Computed values

WSr2N3 (P-1) by r²SCAN => ω_LO,max 912 1/cm
bilayer ruthenate Ca3Ru2O7 by PBEsol+U => ω_LO,max 693 1/cm
K2CdP2O7 (C2/c) by r²SCAN => ω_LO,max 1228 1/cm
germanium oxide (Cc) by r²SCAN => ω_LO,max 1017 1/cm